Simulation summary

Ca2Zn3Ge(010) slab in Pmc21, 7.7-Å-thick slab by r2SCAN+SOC => calculated E_gap 0.00 eV
24R-SiC, Ga_Si center (site 3 of 8), 12.5% Ga-doped by DFT-LDA (remark: doubtful) => total magnetic moment per cell 0.152 Bohr magnetons, max. atomic spin moment m_s 0.111 Bohr magnetons